Simulation summary

Compound & Space group & Case & Theory & Result & lab value \\
\hline
C2 Hf1 Si1 & Pmm2 & - & r²SCAN+rVV10 & density 7.749 g/cc; ⟨dNN⟩ 1.832 Å; unit-cell edge length a 2.647 Å; cell length b 3.066 Å; cell parameter along the c axis 6.089 Å; mean bond length between the Hf site and its 4 nearest neighbours 2.455 Å & - \\
PbO2 & I41/amd & - & r2SCAN & density 8.219 g/cc; ⟨dNN⟩ 2.177 Å; unit-cell edge length a 4.236 Å; cell parameter along the c axis 10.77 Å; shortest interatomic distance involving Pb 2.177 Å & PbO2 (plattnerite, P42/mnm): density = 9.64 g/cm³ \\
Pd5 Pt3 V4 & C2 & - & r2SCAN & density 12.82 g/cc; ⟨dNN⟩ 2.661 Å; unit-cell edge length a 9.014 Å; cell length b 8.328 Å; cell parameter along the c axis 4.650 Å; lattice angle β of the conventional cell 101.3 deg & - \\
Mg4 S2 Se3 Zn1 & I-4m2 & - & r2SCAN & density 3.208 g/cc; ⟨dNN⟩ 2.483 Å; unit-cell edge length a 4.075 Å; cell parameter along the c axis 28.90 Å; mean bond length between the Mg site and its 4 nearest neighbours 2.529 Å & - \\
Rh3Cd2In & P4/mmm & - & r2SCAN & density 11.01 g/cc; ⟨dNN⟩ 2.749 Å; unit-cell edge length a 3.192 Å; cell parameter along the c axis 9.596 Å; mean bond length between the Cd site and its 14 nearest neighbours 2.957 Å & - \\
Fe1 Pd3 Pt4 & I4/mmm & - & PBEsol & density 16.58 g/cc; ⟨dNN⟩ 2.701 Å; unit-cell edge length a 3.868 Å; cell parameter along the c axis 15.47 Å; mean bond length between the Fe site and its 12 nearest neighbours 2.705 Å & - \\
B1 chromium monocarbide & - & - & PBEsol & density 6.460 g/cc; ⟨dNN⟩ 2.019 Å; unit-cell edge length a 4.037 Å; mean bond length between the Cr site and its 6 nearest neighbours 2.019 Å & a = 4.03 Å (NaCl type) \\
As3 Cd2 Rb1 Zn2 & P-4m2 & - & r2SCAN & density 5.511 g/cc; ⟨dNN⟩ 2.751 Å; unit-cell edge length a 4.340 Å; cell parameter along the c axis 10.65 Å; mean bond length between the Cd site and its 9 nearest neighbours 2.952 Å & - \\
Br6 K2 Si1 & I4/m & - & HSE06 & density 3.426 g/cc; ⟨dNN⟩ 2.642 Å; unit-cell edge length a 7.294 Å; cell parameter along the c axis 10.67 Å; mean bond length between the Si site and its 6 nearest neighbours 2.402 Å & - \\
Zr2CoAu3 & P4mm & - & r2SCAN & density 12.96 g/cc; ⟨dNN⟩ 2.782 Å; unit-cell edge length a 3.513 Å; cell parameter along the c axis 8.643 Å; mean bond length between the Co site and its 10 nearest neighbours 2.826 Å & - \\
Al1 Hf1 Ni1 Pd1 & F-43m & - & r2SCAN & density 10.18 g/cc; ⟨dNN⟩ 2.698 Å; unit-cell edge length a 6.231 Å; mean bond length between the Ni site and its 8 nearest neighbours 2.698 Å & - \\
Ge2 Ni1 Pt2 & P4/mbm & at 5 GPa & r2SCAN & density 13.59 g/cc; ⟨dNN⟩ 2.480 Å; mean bond length between the Pt site and its 13 nearest neighbours 2.857 Å & - \\
Ag3 Cd1 & Cmcm & - & r2SCAN & density 10.05 g/cc; ⟨dNN⟩ 2.902 Å; unit-cell edge length a 5.821 Å; cell length b 10.20 Å; cell parameter along the c axis 4.855 Å; shortest interatomic distance involving Ag 2.899 Å & - \\
Hf1 Te6 V1 Zr1 & R3 & - & rev-vdW-DF2 & density 7.094 g/cc; ⟨dNN⟩ 2.796 Å; unit-cell edge length a 6.656 Å; cell parameter along the c axis 19.88 Å; mean bond length between the Te site and its 3 nearest neighbours 2.838 Å & - \\
N2 O1 Ta1 Y1 & P3₂21 & - & PBEsol & density 8.451 g/cc; ⟨dNN⟩ 2.044 Å; unit-cell edge length a 5.607 Å; cell parameter along the c axis 6.794 Å; shortest interatomic distance involving Ta 1.966 Å & - \\
Ge1 Pd3 Se5 & R3 & - & r2SCAN & density 7.202 g/cc; ⟨dNN⟩ 2.503 Å; unit-cell edge length a 6.595 Å; cell parameter along the c axis 14.45 Å; mean bond length between the Ge site and its 3 nearest neighbours 2.494 Å & - \\
Al6 Cu3 Ru1 & P3m1 & - & r2SCAN & density 5.074 g/cc; ⟨dNN⟩ 2.475 Å; unit-cell edge length a 4.124 Å; cell parameter along the c axis 10.08 Å; mean bond length between the Ru site and its 11 nearest neighbours 2.601 Å & - \\
W1 Zr3 & Immm & - & r2SCAN & density 8.983 g/cc; ⟨dNN⟩ 2.837 Å; unit-cell edge length a 3.433 Å; cell length b 4.929 Å; cell parameter along the c axis 9.996 Å; mean bond length between the Zr site and its 14 nearest neighbours 3.236 Å & - \\
Ta3 Ti5 & R32 & - & r2SCAN & density 9.219 g/cc; ⟨dNN⟩ 2.680 Å; unit-cell edge length a 7.567 Å; cell parameter along the c axis 8.524 Å; average distance from the Ti site to its first coordination shell 3.002 Å & - \\
In2GeCl6 & P-3m1 & - & r²SCAN+rVV10 & density 3.778 g/cc; ⟨dNN⟩ 2.510 Å; unit-cell edge length a 6.758 Å; cell parameter along the c axis 5.722 Å; mean bond length between the Ge site and its 6 nearest neighbours 2.306 Å & - \\
Cd3 Fe2 Y4 & P2/m & - & r2SCAN & density 6.343 g/cc; ⟨dNN⟩ 2.774 Å; unit-cell edge length a 7.456 Å; cell length b 3.687 Å; cell parameter along the c axis 8.072 Å; lattice angle β of the conventional cell 108.3 deg & - \\
HfIr & P4/mmm & - & r2SCAN & density 17.89 g/cc; ⟨dNN⟩ 2.834 Å; unit-cell edge length a 3.079 Å; cell parameter along the c axis 3.628 Å; mean bond length between the Hf site and its 12 nearest neighbours 2.916 Å & - \\
BaMgAg2P2O8 & P-3 & - & r2SCAN & density 5.372 g/cc; ⟨dNN⟩ 1.791 Å; unit-cell edge length a 5.301 Å; cell parameter along the c axis 7.206 Å; mean bond length between the P site and its 4 nearest neighbours 1.543 Å & - \\